Calculations on the (01-18) surface of LiSc3S4 in R-3m with r²SCAN+rVV10 yield a workfunction of 3.14 eV. Calculations on TaIrAl in Cmcm, No. 63 with r2SCAN meta-GGA yield a volumetric mass density of 14.50 g/cc, a decomposition energy ΔE_d (compound minus competing phases) of 100 meV atom⁻¹, an atomization energy per atom of 6.90 eV per atom and a Fermi-level density of states of 0.63 per eV per atom. With Boltzmann equation in r²SCAN+rVV10, with Al's mass set to 69.7, we obtain for ordered In0.5Al0.5P in P-4m2, No. 115 (temperature: 300, mass of: Al, mass: 69.7) an orientation-averaged phonon thermal conductivity at 300 K from the Boltzmann transport equation using r²SCAN and a modified mass for one element of 58.44 W/m-K, a lattice thermal conductivity along the most conductive direction at 300 K (BTE, r2SCAN, atomic mass of one element changed) of 63.03 W/m-K, a lattice thermal conductivity along the least conductive direction at 300 K (BTE, r2SCAN, one element's atomic mass modified) of 49.26 W/m-K, a lattice thermal conductivity anisotropy κ_max/κ_min at 300 K with one element's mass changed (BTE, r2SCAN) of 1.28, a κ_lat (avg., isotopically pure, 300 K, r2SCAN-BTE, mass of one element modified) of 58.96 W/m-K and a mean phonon Γ/ω at 300 K (r2SCAN BTE, atomic mass of one species altered) of 0.26 %. With r²SCAN+rVV10, we obtain for the (11-21) surface of KAl3SnP4 in P3m1 (remark: may be polar) a surface energy σ of 0.90 J m⁻².